Computed values

Q: What does r²SCAN give for the molybdenum interstitial in alpha-gallium(III) oxide (R-3c)?
A: The distance from the Mo atom to its nearest neighbour, O (charge +2) is 2.11 Å.

Q: What does r²SCAN give for a molybdenum-for-beryllium substitution in α-beryllium oxide?
A: The distance from the Mo atom to its nearest neighbour, O (charge -1) is 2.06 Å, the displacement of the Mo atom from the lattice site (charge -1) is 0.08 Å, the distance from the Mo atom to its nearest neighbour, O (charge -2) is 2.10 Å, the displacement of the Mo atom from the lattice site (charge -2) is 0.46 Å, the distance from the Mo atom to its nearest neighbour, O (charge -3) is 2.10 Å and the displacement of the Mo atom from the lattice site (charge -3) is 0.42 Å.